When Zn3O2S (Imm2) (at 6 GPa) is calculated with DFT (PBE), the CBM effective mass is 0.14 mₑ.

We ran DFT (PBEsol) on AlGaO₃ (Cm, #8) and found that its CBM effective mass is 0.31 mₑ.

We ran mBJ on InScSi₂O₇ (C2/c, #15) and found that its CBM effective mass is 0.69 mₑ.

When Ga₂InLuO₆ (R3, #146) (-1.6% (0001) biaxial strain) is calculated with PBEsol+D3, the CBM effective mass is 0.26 mₑ.

We ran DFT (PBE) on GaAlSc₂O₆ (R3, #146) (+3.6% (0001) biaxial strain) and found that its CBM effective mass is 0.60 mₑ.

We ran PBE+D3(BJ) on NaHZnSiO₄ (P2₁2₁2₁, #19) (+2.25% equibiaxial strain in (100), other strain components zero) and found that its CBM effective mass is 0.44 mₑ.

We ran DFT (r2SCAN) on Ca4GeN4 (P21/c) (-1.5% biaxial strain in the (010) plane) and found that its CBM effective mass is 0.39 mₑ.

When SnSi2Ge3 (I-4m2) is calculated with DFT (LDA) (remark: doubtful: the gap is so narrow that the bands may be inverted), the CBM effective mass is 0.16 mₑ.

We ran DFT (r2SCAN) on Sc₂CH₂ (I4̄m2, #119) and found that its CBM effective mass is 1.93 mₑ.

When CuPt-ordered Ga₂PAs is calculated with DFT (PBE), the CBM effective mass is 0.06 mₑ.

When Ti₂N₂O (Cmc2₁, #36) (+1.5% (010) biaxial strain) is calculated with GLLB-SC, the CBM effective mass is 1.10 mₑ.

We ran DFT (PBE) on zinc-blende AlAs (F-43m) (-1.5% uniaxial strain along [111]) (remark: doubtful: the result may have an error that comes from the set-up or the analysis) and found that its CBM effective mass is 0.33 mₑ. As measured, unstrained AlAs (zincblende, F-43m) has an electron mass of 0.35 m_e (X minimum).

We ran PW91 on PbBa₂GeF₁₂ (C2/m, #12) and found that its CBM effective mass is 1.35 mₑ.

When cubic PbHfO3 (Pm-3m) is calculated with SCAN, the CBM effective mass is 0.28 mₑ.

We ran DFT (PBEsol) on GeSi6 (R3m) (+2% biaxial strain in the (0001) plane) (remark: doubtful: a label or description may not fit the structure that was computed) and found that its CBM effective mass is 0.29 mₑ.

We ran GFN1-xTB (tight binding) on W3MoSe8 (Pmm2) (+1.5% uniaxial strain along [010]) and found that its CBM effective mass is 0.70 mₑ.

We ran DFT (PBE) on Zn2NBr (Pnma) and found that its CBM effective mass is 0.22 mₑ.

We ran vdW-DF2 on Zn₄CdMgO₆ (Cm, #8) and found that its CBM effective mass is 0.19 mₑ.

We ran DFT (PBEsol) on HAlO2 (Pa-3) and found that its CBM effective mass is 0.37 mₑ.

When SnCdO₃ (C2/m, #12) (uniaxial [010] strain of -2.4%) is calculated with DFT (PBE), the CBM effective mass is 0.19 mₑ.

When ZnCsF₃ (Pm3̄m, #221) is calculated with DFT (PBEsol), the CBM effective mass is 0.39 mₑ.

We ran MS2 on calcite-type InBO₃ (R3̄c, #167) and found that its CBM effective mass is 0.42 mₑ.

When TaScO₄ (Cmmm, #65) is calculated with DFT (PBE) (remark: doubtful), the CBM effective mass is 0.86 mₑ.

We ran DFT (PBE) on Zn₂As₂O₇ (C2/m, #12) (uniaxial [010] strain of +1%) and found that its CBM effective mass is 0.27 mₑ.

We ran DFT (LDA) on Cs2RbYF6 (Fm-3m) and found that its CBM effective mass is 0.45 mₑ.

We ran mBJ on Pb2ZrTiO6 (Pmm2) (remark: doubtful) and found that its CBM effective mass is 1.44 mₑ.

We ran DFT (r2SCAN) on HfZr3Se8 (I-42m) and found that its CBM effective mass is 0.27 mₑ.

We ran DFT (PBEsol) on Ti₂SrBaO₆ (P4/mmm, #123) (uniaxially strained by +3% along [001], zero transverse strain) and found that its CBM effective mass is 0.57 mₑ.

We ran DFT (PBE) on NbScO₄ (P4̄m2, #115) (remark: doubtful) and found that its CBM effective mass is 0.62 mₑ.

When TiZnCu₂S₄ (I4̄2m, #121) is calculated with DFT (PBEsol), the CBM effective mass is 1.08 mₑ.

We ran TPSS on B1 SrS and found that its CBM effective mass is 0.41 mₑ.

When K4ScTaCl12 (R-3m) is calculated with DFT (PBE) (remark: doubtful), the CBM effective mass is 2.26 mₑ.